Q: What does PET-MAD-S 1.6 (machine-learned potential) give for Cu2ZrWO6 [R-3]?
A: The Hill shear modulus is 67.30 GPa, the Young's modulus E in the Hill approximation is 182.4 GPa, the isotropic Poisson ratio (VRH) is 0.355, the polycrystalline longitudinal sound velocity is 6.372 km s⁻¹, the transverse sound velocity vt of the polycrystalline aggregate is 3.019 km s⁻¹ and the Debye characteristic temperature from elastic data is 452.0 K.

Q: What does GFN1-xTB (tight binding) give for ordered Ga0.5Al0.5P [R3m]?
A: The Hill shear modulus is 30.87 GPa, the Young's modulus E in the Hill approximation is 78.79 GPa, the C11 is 92.53 GPa, the C12 is 33.65 GPa, the C13 is 35.35 GPa and the C33 is 145.6 GPa.

Task: estimate the MACE-MPA-0 (machine-learned potential) result for In5Al2Sb7 [R3m].
Answer: Hill shear modulus 18.45 GPa, Young's modulus E in the Hill approximation 48.35 GPa, C11 71.84 GPa, C12 29.39 GPa, C13 24.50 GPa and C33 81.12 GPa

Q: What does MACE-MPA-0 (machine-learned potential) give for Fe2CoNi [P3m1]?
A: The Hill shear modulus is 48.65 GPa, the Young's modulus E in the Hill approximation is 132.5 GPa, the C11 is 226.5 GPa, the C12 is 152.6 GPa, the C13 is 91.87 GPa and the C33 is 319.2 GPa.

Q: What does SevenNet-0 (machine-learned potential) give for Co6PtPd [P4/mmm]?
A: The Hill shear modulus is 48.36 GPa, the Young's modulus E in the Hill approximation is 131.5 GPa, the C11 is 200.0 GPa, the C12 is 135.9 GPa, the C13 is 135.6 GPa and the C33 is 196.2 GPa.

Q: What does DFT-LDA give for ordered Ga0.5In0.5Sb [P3m1] (remark: doubtful)?
A: The Hill shear modulus is 19.78 GPa, the Young's modulus E in the Hill approximation is 52.40 GPa, the C11 is 74.30 GPa, the C12 is 46.53 GPa, the C13 is 25.38 GPa and the C33 is 105.7 GPa.

Task: estimate the MACE-MPA-0 (machine-learned potential) result for CdCu3O4 [P3m1].
Answer: Hill shear modulus 14.05 GPa, Young's modulus E in the Hill approximation 40.40 GPa, C11 131.4 GPa, C12 106.3 GPa, C13 87.45 GPa and C33 143.5 GPa

Task: estimate the PET-OMat-S (machine-learned potential) result for ordered AlP0.375As0.625 [Pm].
Answer: Hill shear modulus 41.83 GPa, Young's modulus E in the Hill approximation 105.2 GPa, isotropic Poisson ratio (VRH) 0.258, HV (empirical estimate) 6.316 GPa, polycrystalline longitudinal sound velocity 6.375 km s⁻¹ and transverse sound velocity vt of the polycrystalline aggregate 3.643 km s⁻¹

Task: estimate the PET-OMat-S (machine-learned potential) result for PtCuAl [Imm2].
Answer: Hill shear modulus 55.61 GPa, Young's modulus E in the Hill approximation 149.9 GPa, isotropic Poisson ratio (VRH) 0.347, polycrystalline longitudinal sound velocity 4.558 km s⁻¹, transverse sound velocity vt of the polycrystalline aggregate 2.203 km s⁻¹ and Debye characteristic temperature from elastic data 307.4 K

Q: What does PET-OMat-S+D3(BJ) (machine-learned potential) give for BiPSeTe2 [R3m]?
A: The Hill shear modulus is 22.75 GPa, the Young's modulus E in the Hill approximation is 58.42 GPa, the C11 is 82.47 GPa, the C12 is 26.28 GPa, the C13 is 31.61 GPa and the C33 is 63.51 GPa.

Q: What does MACE-MPA-0 (machine-learned potential) give for CdZnGe2O6 [R3]?
A: The Hill shear modulus is 42.81 GPa, the Young's modulus E in the Hill approximation is 111.9 GPa, the C11 is 277.6 GPa, the C12 is 116.0 GPa, the C13 is 28.50 GPa and the C33 is 105.6 GPa.

Q: What does DFT-LDA give for rock-salt GeSe?
A: The Hill shear modulus is 49.22 GPa, the Young's modulus E in the Hill approximation is 119.7 GPa, the C11 is 195.8 GPa, the C12 is 7.40 GPa, the C44 is 30.87 GPa and the isotropic Poisson ratio (VRH) is 0.216.